Computed values

Formula	Case	Method	Remark	Result
anatase TiO2 (I41/amd) doped with Si on 6.25% of the Ti sites (1.8×10²¹ cm⁻³)	regularly spaced neutral dopants, constrained to the pristine r2SCAN cell, no SO coupling	r2SCAN meta-GGA	not checked against measurements	energy shift upon doping of the lowest component of the split valence band maximum -0.039 eV; spectral weight w of the lowest-lying state split from the VB edge 53 %; shift caused by doping in the second lowest of the levels split from the top of the valence band 0.208 eV; VBM spectral weight (second split component from the bottom) 41 %
Cd-doped 3C-SiC (F-43m, 7.6×10²⁰ cm⁻³, 1.56% of Si sites substituted)	regularly spaced neutral dopants, constrained to the pristine r2SCAN cell, no SO coupling	r2SCAN meta-GGA	not checked against measurements; the valence band edge is ill-defined	majority-spin VB edge shift (doped − undoped), lowest split level -0.158 eV; spectral weight of the lowest level of the split valence band edge (majority spin) 61 %; majority-spin VB edge shift (doped − undoped), second-lowest split level 0.254 eV; spectral weight of the 2nd-lowest sublevel of the split VB edge for majority spin 36 %
3C-SiC (F-43m) with S on 6.25% of the Si sites (3.0×10²¹ cm⁻³)	periodic array of neutral dopants, at the undoped r2SCAN lattice, site symmetry 3m, no spin-orbit coupling	LAK on r2SCAN geometries	not checked against measurements; another form is close in energy, and other methods may prefer it	energy shift upon doping of the lowest component of the split valence band maximum -0.137 eV; spectral weight w of the lowest-lying state split from the VB edge 62 %; shift caused by doping in the second lowest of the levels split from the top of the valence band 0.107 eV; VBM spectral weight (second split component from the bottom) 21 %; energy shift with doping of the third-lowest level split from the valence band edge 0.967 eV; spectral weight of the third-lowest level of the split top of the valence band 7 %
Bi-doped β-Ga2O3 (C2/m, 4.17% of Ga sites substituted, 1.6×10²¹ cm⁻³)	charge-neutral periodic doping, site bonded to 6 oxygen atoms, cell fixed to the undoped r2SCAN lattice, dopant site symmetry m, no spin-orbit interaction	LAK on r2SCAN geometries	not checked against measurements	energy shift upon doping of the lowest component of the split valence band maximum -0.067 eV; spectral weight w of the lowest-lying state split from the VB edge 14 %; shift caused by doping in the second lowest of the levels split from the top of the valence band 0.005 eV; VBM spectral weight (second split component from the bottom) 72 %
Zn2SnO4 (P4122) doped with 3.1×10^21 cm^-3 Ti on Sn sites (25% substitution)	regularly spaced neutral dopants, constrained to the pristine r2SCAN cell, no SO coupling	r2SCAN meta-GGA	not checked against measurements	energy shift upon doping of the lowest component of the split valence band maximum -0.009 eV; spectral weight w of the lowest-lying state split from the VB edge 68 %; shift caused by doping in the second lowest of the levels split from the top of the valence band 0.044 eV; VBM spectral weight (second split component from the bottom) 27 %
2H-WS2 (space group P63/mmc) with Zr replacing 4.17% of the W atoms (7.7×10²⁰ cm⁻³)	layered bulk crystal, periodic neutral dopants, pristine r2SCAN+rVV10 cell, no SOC	LAK on r2SCAN+rVV10 geometries	not checked against measurements; its carriers just fill a band of the ordered array, and might be free in a random alloy	energy shift upon doping of the lowest component of the split valence band maximum -0.753 eV; spectral weight w of the lowest-lying state split from the VB edge 10 %; shift caused by doping in the second lowest of the levels split from the top of the valence band 0.145 eV; VBM spectral weight (second split component from the bottom) 88 %
4H-SiC (P63mc) with Be on 6.25% of the C sites (3.0×10²¹ cm⁻³)	periodic array of neutral dopants, site beside 4 Si (quasi-cubic), at the undoped r2SCAN lattice, site symmetry 3m, no spin-orbit coupling	r2SCAN meta-GGA	not checked against measurements; another form is close in energy, and other methods may prefer it; the valence band edge is ill-defined	majority-spin VB edge shift (doped − undoped), lowest split level -0.155 eV; spectral weight of the lowest level of the split valence band edge (majority spin) 66 %; majority-spin VB edge shift (doped − undoped), second-lowest split level 2.051 eV; spectral weight of the 2nd-lowest sublevel of the split VB edge for majority spin 22 %
2H-MoTe2 (space group P63/mmc) with N replacing 2.08% of the Te atoms (5.4×10²⁰ cm⁻³)	layered bulk crystal, periodic neutral dopants, pristine r2SCAN+rVV10 cell, no SOC	LAK on r2SCAN+rVV10 geometries	not checked against measurements; its carriers are neither clearly free nor bound; the valence band edge is ill-defined	minority-spin VB edge shift (doped − undoped), lowest split level -0.254 eV; host VBM character of the lowest VBM-derived minority-spin level 44 %; doping-induced valence-band-edge shift ΔEv for the second-lowest split component (minority spin) 0.360 eV; minority-spin spectral weight of the second-lowest level of the split valence band edge 48 %
cadmium-doped silicon (Fd-3m) with a substitutional dopant concentration of 7.7×10²⁰ cm⁻³ (1.56 at.%)	regularly spaced neutral dopants, constrained to the pristine r2SCAN cell, no SO coupling	r2SCAN meta-GGA	not checked against measurements; its carriers are neither clearly free nor bound; the valence band edge is ill-defined	minority-spin VB edge shift (doped − undoped), lowest split level -0.391 eV; host VBM character of the lowest VBM-derived minority-spin level 44 %; doping-induced valence-band-edge shift ΔEv for the second-lowest split component (minority spin) 0.512 eV; minority-spin spectral weight of the second-lowest level of the split valence band edge 53 %
ZnTe (F-43m) at 6.25% Cu occupancy of the Zn site (1.1×10²¹ Cu atoms per cm³)	ordered doping with neutral centers, lattice parameters constrained to undoped r2SCAN+rVV10 values, excluding spin-orbit coupling	LAK on r2SCAN geometries	not checked against measurements	energy shift upon doping of the lowest component of the split valence band maximum -0.600 eV; spectral weight w of the lowest-lying state split from the VB edge 11 %; shift caused by doping in the second lowest of the levels split from the top of the valence band 0.227 eV; VBM spectral weight (second split component from the bottom) 87 %
ZnSe (F-43m) at 6.25% Sb occupancy of the Se site (1.4×10²¹ Sb atoms per cm³)	regularly spaced neutral dopants, constrained to the pristine r2SCAN cell, no SO coupling	LAK on r2SCAN geometries	not checked against measurements; its carriers are neither clearly free nor bound; the valence band edge is ill-defined	minority-spin VB edge shift (doped − undoped), lowest split level -0.321 eV; host VBM character of the lowest VBM-derived minority-spin level 44 %; doping-induced valence-band-edge shift ΔEv for the second-lowest split component (minority spin) 0.648 eV; minority-spin spectral weight of the second-lowest level of the split valence band edge 53 %
ZnSe (F-43m) at 6.25% As occupancy of the Se site (1.4×10²¹ As atoms per cm³)	regularly spaced neutral dopants, constrained to the pristine r2SCAN cell, no SO coupling	TASK on r2SCAN geometries	not checked against measurements	energy shift upon doping of the lowest component of the split valence band maximum -0.480 eV; spectral weight w of the lowest-lying state split from the VB edge 19 %; shift caused by doping in the second lowest of the levels split from the top of the valence band 0.314 eV; VBM spectral weight (second split component from the bottom) 80 %
F-43m InP containing 3.1×10²⁰ cm⁻³ of Sn_P defects (1.56% of P sites)	ordered doping with neutral centers, lattice parameters constrained to undoped r2SCAN+rVV10 values, excluding spin-orbit coupling	LAK on r2SCAN geometries	not checked against measurements; its carriers are neither clearly free nor bound; the valence band edge is ill-defined	majority-spin VB edge shift (doped − undoped), lowest split level -0.158 eV; spectral weight of the lowest level of the split valence band edge (majority spin) 49 %; majority-spin VB edge shift (doped − undoped), second-lowest split level 0.235 eV; spectral weight of the 2nd-lowest sublevel of the split VB edge for majority spin 49 %
GaP (F-43m) at 6.25% Si occupancy of the P site (1.5×10²¹ Si atoms per cm³)	regularly spaced neutral dopants, constrained to the pristine r2SCAN cell, no SO coupling	TASK on r2SCAN geometries	not checked against measurements	energy shift upon doping of the lowest component of the split valence band maximum -0.823 eV; spectral weight w of the lowest-lying state split from the VB edge 10 %; shift caused by doping in the second lowest of the levels split from the top of the valence band 0.289 eV; VBM spectral weight (second split component from the bottom) 88 %
InGaZnO4 (R3m) with V on 11.1% of the Zn sites (1.4×10²¹ cm⁻³)	crystal with Ga and Zn in separate layers, periodic array of neutral dopants, at the undoped r2SCAN lattice, no spin-orbit coupling	HSE06 on r2SCAN geometries	not checked against measurements	majority-spin VB edge shift (doped − undoped), lowest split level -0.165 eV; spectral weight of the lowest level of the split valence band edge (majority spin) 63 %; majority-spin VB edge shift (doped − undoped), second-lowest split level 5.696 eV; spectral weight of the 2nd-lowest sublevel of the split VB edge for majority spin 11 %
cubic In2O3 (space group Ia-3) in which Zr replaces 1.56% of the In atoms (4.8×10²⁰ cm⁻³)	uncharged dopants in a regular array, each next to 6 oxygen atoms, r2SCAN lattice as before doping, point symmetry 2 at the dopant, SOC ignored	TASK on r2SCAN geometries	not checked against measurements; another form is close in energy, and other methods may prefer it	energy shift upon doping of the lowest component of the split valence band maximum -0.164 eV; spectral weight w of the lowest-lying state split from the VB edge 11 %; shift caused by doping in the second lowest of the levels split from the top of the valence band -0.011 eV; VBM spectral weight (second split component from the bottom) 86 %
3C-SiC (F-43m) with V on 6.25% of the Si sites (3.0×10²¹ cm⁻³)	periodic array of neutral dopants, at the undoped r2SCAN lattice, site symmetry -42m, no spin-orbit coupling	LAK on r2SCAN geometries	not checked against measurements; another form is close in energy, and other methods may prefer it	majority-spin VB edge shift (doped − undoped), lowest split level -0.251 eV; spectral weight of the lowest level of the split valence band edge (majority spin) 57 %; majority-spin VB edge shift (doped − undoped), second-lowest split level -0.200 eV; spectral weight of the 2nd-lowest sublevel of the split VB edge for majority spin 30 %
2H-MoS2 (space group P63/mmc) with Hf replacing 4.17% of the Mo atoms (7.7×10²⁰ cm⁻³)	layered bulk crystal, periodic neutral dopants, pristine r2SCAN+rVV10 cell, no SOC	HSE06 on r2SCAN+rVV10 geometries	not checked against measurements; the valence band edge is ill-defined	energy shift upon doping of the lowest component of the split valence band maximum -0.651 eV; spectral weight w of the lowest-lying state split from the VB edge 16 %; shift caused by doping in the second lowest of the levels split from the top of the valence band 0.249 eV; VBM spectral weight (second split component from the bottom) 82 %
zinc-doped Si3Ge (P-4m2) containing 7.5×10²⁰ cm⁻³ of substitutional Zn_Si (2.08% of that sublattice)	chemically ordered alloy, supercell of neutral dopants, mm2 dopant site with 2 Si and 2 Ge nearest neighbors, lattice constants from undoped r2SCAN, SOC not included	HSE06 on r2SCAN geometries	not checked against measurements; another form is close in energy, and other methods may prefer it	minority-spin VB edge shift (doped − undoped), lowest split level -0.575 eV; host VBM character of the lowest VBM-derived minority-spin level 12 %; doping-induced valence-band-edge shift ΔEv for the second-lowest split component (minority spin) 0.275 eV; minority-spin spectral weight of the second-lowest level of the split valence band edge 44 %; shift on doping of the third-lowest level into which the valence band edge splits, minority spin 0.446 eV; relative spectral weight of the third-lowest level of the split VB edge, minority spin 37 %
AlN (space group P63mc) doped with 1.3×10²¹ cm⁻³ P (2.78% of the N sublattice)	regularly spaced neutral dopants, constrained to the pristine r2SCAN cell, no SO coupling	r2SCAN meta-GGA	not checked against measurements; the valence band edge is ill-defined	energy shift upon doping of the lowest component of the split valence band maximum -0.227 eV; spectral weight w of the lowest-lying state split from the VB edge 64 %; shift caused by doping in the second lowest of the levels split from the top of the valence band 0.510 eV; VBM spectral weight (second split component from the bottom) 34 %